Q: What does DFT-r2SCAN give for monoclinic Rb₂LaYO₄ [P2/m]?
A: The volume is 18.4 Å³ per atom.

Q: What does DFT-r2SCAN give for orthorhombic FeCo₇ [Pmmm]?
A: The lattice constant a is 2.486 Å, the lattice constant b is 4.972 Å, the lattice constant c is 7.077 Å, the density is 8.891 g/cm³ and the mean distance to the nearest neighbour is 2.469 Å.